Simulation summary

orthorhombic ordered Sc0.5In0.25Ga0.25N [Pmm2, #25], +1% biaxial strain in the (001) plane; DFT (LDA); mean electron mass 0.37 electron masses
rhombohedral AlBP2 [R3m, #160]; DFT-r2SCAN; shear modulus (Hill average) 78.49 GPa; Young's modulus (Hill average) 190.3 GPa; elastic constant C11 206.3 GPa; elastic constant C12 48.45 GPa; elastic constant C13 50.48 GPa